Computed values

DFT-PBEsol gives tetragonal CuTi3 (P4/mmm) a K0 of 128 GPa.